Simulation summary

1. CdHgSTe (P3m1), (11-20) facet, t_film = 6.7 Å: DFT-PBEsol (remark: doubtful: it includes the strain energy of another functional's geometry) γ_surf 0.2 J m-2
2. PdNiSi2 (Pmc21), (010) facet, t_film = 17.5 Å: MACE-MPA-0 (machine-learned potential) γ_surf 1.7 J m-2
3. Ge3C (R3m), (11-20) facet, t_film = 7.3 Å: DFT-PBEsol (remark: doubtful: it includes the strain energy of another functional's geometry) γ_surf 0.8 J m-2
4. Sr2FeO4 (I4/mmm), (001) surface, 18.7 Å film: PET-OMat-S (machine-learned potential) γ_surf 0.5 J m-2